Compound; Space group; Case; Method; Result
CaLa₈Mn₇O₂₄; P1̄, No. 2; -; r2SCAN+U; "density ρ 6.43 g/cm³; signed distance to the hull of all other phases (positive above) 7 meV atom⁻¹"
La₂MgCrO₆; P1̄, No. 2; -; r²SCAN; "density ρ 6.36 g/cm³; signed distance to the hull of all other phases (positive above) -8 meV atom⁻¹; cohesive energy 6.20 eV per atom"
Zr₂In; P6₃/mmc, No. 194; -; r²SCAN; "density ρ 7.35 g/cm³; signed distance to the hull of all other phases (positive above) 9 meV atom⁻¹; cohesive energy 4.93 eV per atom; DOS at the Fermi level 1.06 per eV per atom"
CoNi11In6; Cm; -; GGA-PBEsol; "density ρ 9.27 g/cm³; DOS at the Fermi level 0.81 per eV per atom"
Fe₂MoO₄; Imma, No. 74; -; r2SCAN+U; "density ρ 5.53 g/cm³; signed distance to the hull of all other phases (positive above) 52 meV atom⁻¹"
Be₅SiB₃; Imm2, No. 44; -; GGA-PBE; "density ρ 2.33 g/cm³; signed distance to the hull of all other phases (positive above) -21 meV atom⁻¹; cohesive energy 4.72 eV per atom; DOS at the Fermi level 0.13 per eV per atom"
TiCoRhGe; F-43m; -; r²SCAN; "density ρ 8.72 g/cm³; signed distance to the hull of all other phases (positive above) 34 meV atom⁻¹; cohesive energy 5.32 eV per atom; DOS at the Fermi level 0.13 per eV per atom"
Ca₃Sb₂; P3̄m1, No. 164; -; r2SCAN+rVV10; "density ρ 3.62 g/cm³; cohesive energy 3.63 eV per atom"
RbMn₂F₈; P2/m, No. 10; -; r2SCAN+U; "density ρ 3.21 g/cm³; signed distance to the hull of all other phases (positive above) 22 meV atom⁻¹"
HfCuSi₂; P4/nmm, No. 129; -; r²SCAN; "density ρ 8.22 g/cm³; signed distance to the hull of all other phases (positive above) 7 meV atom⁻¹; cohesive energy 5.37 eV per atom; DOS at the Fermi level 0.34 per eV per atom"
BaBiO₂Br; P4/mmm, No. 123; -; r2SCAN+rVV10; "density ρ 6.90 g/cm³; signed distance to the hull of all other phases (positive above) 134 meV atom⁻¹; cohesive energy 4.45 eV per atom"
CsAs₄O₆Cl; R3̄m, No. 166; -; r2SCAN+rVV10; "density ρ 3.59 g/cm³; signed distance to the hull of all other phases (positive above) 73 meV atom⁻¹; cohesive energy 4.04 eV per atom"
CsBi₂F₇; Cc, No. 9; spin-unpolarized; r²SCAN; "density ρ 6.30 g/cm³; cohesive energy 3.79 eV per atom"
LiHgReO4; F-43m; -; r²SCAN; "density ρ 4.94 g/cm³; signed distance to the hull of all other phases (positive above) 59 meV atom⁻¹; cohesive energy 4.64 eV per atom"
FeVF₆; P2₁/c, No. 14; -; r²SCAN; "density ρ 3.56 g/cm³; signed distance to the hull of all other phases (positive above) -3 meV atom⁻¹; cohesive energy 4.78 eV per atom"
La2Ta17; I4/mmm; -; r²SCAN; "density ρ 14.82 g/cm³; cohesive energy 7.45 eV per atom; DOS at the Fermi level 1.38 per eV per atom"